{"compound": "H/Si(100)-(2×1) with one H at each end of every dimer", "system": "reaction Si-H* + TaCl5 → Si-TaCl4* + HCl (ligand exchange on a hydrogen-ended surface), 1.18 nm² supercell", "method": "HSE06-D3(BJ)//r2SCAN+rVV10", "remark": "its k-points omit Γ, so the gap may be too wide", "computed gap of the thin slab with its surface states (before the step) [eV]": 2.12, "highest occupied level of the slab (before the step, relative to vacuum) [eV]": -5.50, "lowest unoccupied level of the slab (before the step, relative to vacuum) [eV]": -3.38, "computed gap of the thin slab with its surface states (at the transition state) [eV]": 1.68, "computed gap of the thin slab with its surface states (after the step, with any gaseous product gone) [eV]": 1.74, "highest occupied level of the slab (after the step, with any gaseous product gone, relative to vacuum) [eV]": -5.54}
{"compound": "a-SiO2 (4.1 OH/nm²)", "system": "etch step (*O)SiF3 + PF5(g) → *OPF4 + SiF4(g) (PF5 breaking the last Si-O back bond; once the site has reacted with 2 HF), Si center with bond distances of 1.56, 1.57 and 1.57 Å to F and 1.60 Å to O before reaction, 1.60 Å bond cleaved, 1.45 nm² simulation cell", "method": "HSE06-D3(BJ)//r2SCAN+rVV10", "remark": "one patch of a glass that a learned potential made; one site of one small amorphous model; the surface is metastable, as it has a lower form", "computed gap of the thin slab with its surface states (before the step) [eV]": 7.52, "highest occupied level of the slab (before the step, relative to vacuum) [eV]": -9.15, "lowest unoccupied level of the slab (before the step, relative to vacuum) [eV]": -1.62, "computed gap of the thin slab with its surface states (at the transition state) [eV]": 7.46, "computed gap of the thin slab with its surface states (after the step, with any gaseous product gone) [eV]": 7.44, "highest occupied level of the slab (after the step, with any gaseous product gone, relative to vacuum) [eV]": -8.89}
{"compound": "non-crystalline Si3N4 with surface concentrations [NH2] = 4.3 nm⁻² and [NH] = 4.3 nm⁻²", "system": "etch step (*N)3Si(NH2) + H2O(g) → (*N)2Si(NH2)(OH) + *NH (H2O breaking the Si-N back bond), Si center with Si-N distances of 1.72, 1.75, 1.77 and 1.77 Å before reaction, 1.77 Å bond cleaved, 1.16 nm² simulation cell", "method": "HSE06-D3(BJ)//r2SCAN+rVV10", "remark": "one patch of a glass that a learned potential made; one site of one small amorphous model; the surface is metastable, as it has a lower form", "computed gap of the thin slab with its surface states (before the step) [eV]": 4.34, "highest occupied level of the slab (before the step, relative to vacuum) [eV]": -5.17, "lowest unoccupied level of the slab (before the step, relative to vacuum) [eV]": -0.83}